Calculated properties

orthorhombic Ti$_{3}$InO (No. 63) / r2SCAN+rVV10 / crystallographic density D$_{x}$ 6.19 g cm⁻³ / energy relative to the most stable decomposition products 25 meV per atom / cohesive energy E$_{c}$ 5.36 eV per atom / DOS(E$_{F}$) 0.52 per eV per atom
RbSnTe3 (P-1) / an optimally tuned hybrid with spin-orbit coupling / calculated E$_{g}$ 1.53 eV